We ran r2SCAN+rVV10 on Sb(0001) bonded to orthorhombic perovskite-structured NaTaO₃(001) and found that its spacing is 2.72 Å.
We ran r2SCAN+rVV10 on Sr(001) bonded to fluorite-structured CaF₂(111) and found that its spacing is 2.41 Å.
We ran r2SCAN+rVV10 on Re(0001) bonded to zircon-structured HfSiO₄(100) and found that its spacing is 2.08 Å.
When Al₃Sc(111) bonded to scheelite-structured LiYF₄(112) is calculated with r2SCAN+rVV10, the spacing is 1.96 Å.
We ran r2SCAN+rVV10 on Cr(110) bonded to andalusite-structured Al₂SiO₅(101) and found that its spacing is 1.52 Å.
We ran r2SCAN+rVV10 on Pt(111) bonded to B-type pentoxide-structured Ta₂O₅(111) and found that its spacing is 1.95 Å.
When RuAl(110) on BeO(10−10) (wurtzite structure) is calculated with r2SCAN+rVV10, the spacing is 2.26 Å.
When Au(111) on BaF2(110) (fluorite structure) is calculated with r2SCAN+rVV10, the spacing is 2.98 Å.
When Cd(0001) on MgCO3(10−14) (calcite structure) is calculated with r2SCAN+rVV10, the spacing is 3.00 Å.
When Sb(0001) bonded to thortveitite-structured Y₂Si₂O₇(111) is calculated with r2SCAN+rVV10, the spacing is 2.50 Å.
When Hf(0001) bonded to Hf-terminated orthorhombic perovskite-structured SrHfO₃(010) is calculated with r2SCAN+rVV10, the spacing is 1.45 Å.
When Rh(111) bonded to Ga₂O₃(100) (β-gallia type) is calculated with r2SCAN+rVV10, the spacing is 2.32 Å.